Calculated properties

Task: estimate the DFT-LDA result for AuCrTe2 (P-3m1).
Answer: near-Fermi-level density of states (DOS, window half-width ≈ 0.4 eV) 0.458 states/eV per atom and largest on-site spin moment 3.172 Bohr magnetons

Q: What does DFT-LDA give for In₂Al₄As₄BiP (P3m1) (under 3 GPa pressure)?
A: The near-Fermi-level density of states (DOS, window half-width ≈ 0.4 eV) is 0.149 states/eV per atom.

Task: estimate the DFT (r2SCAN) result for B₂NAs (Imm2) (same cell size and shape as B₂NP).
Answer: near-Fermi-level density of states (DOS, window half-width ≈ 0.4 eV) 0.042 states/eV per atom

Task: estimate the rev-vdW-DF2 result for Nb4SSe7 (P3m1) (-3% biaxial strain in the (0001) plane, other dimensions held).
Answer: near-Fermi-level density of states (DOS, window half-width ≈ 0.4 eV) 0.674 states/eV per atom